DFT results

According to DFT-PBE, the strontium zirconium titanium oxide Sr₂ZrTiO₆ (P4mm) (remark: doubtful) has a mean distance d_avg of the 4 nearest atoms from the Sr site of 2.672 Å.
At the DFT-PBE level, the strontium manganese oxide SrMn₂O₄ (C2/c) shows a mean distance d_avg of the 4 nearest atoms from the Sr site of 2.430 Å.